crystal	space group	system	functional	T_N^MFA (disordered-spin method) [K]
B2 MnZn	Pm-3m	transition: Néel	r2SCAN disordered spins	873
Fe3CoAl4	#123	transition: Néel	r2SCAN disordered spins	664